- cubic CNb: r2SCAN relative spread of the superconducting gap over the Fermi surface (r2SCAN, with any SOC correction) 28 %, clean-limit London penetration depth (r2SCAN, with any spin-orbit correction) 36 nm, r2SCAN superconducting coherence length in the clean limit, including any spin-orbit correction 33 nm, product λ⟨ω²⟩ of EPC constant and mean square phonon frequency in r2SCAN, with any SOC correction 1353 meV², logarithmically averaged phonon energy ħω_log 24.8 meV
- orthorhombic TbCoSi2 (terbium cobalt silicide) in Cmcm: r2SCAN relative spread of the superconducting gap over the Fermi surface (r2SCAN, with any SOC correction) 54 %, clean-limit London penetration depth (r2SCAN, with any spin-orbit correction) 51 nm, r2SCAN superconducting coherence length in the clean limit, including any spin-orbit correction 469 nm, product λ⟨ω²⟩ of EPC constant and mean square phonon frequency in r2SCAN, with any SOC correction 281 meV², Allen-Dynes logarithmic average frequency ωln (r2SCAN, any SOC correction included) 18.1 meV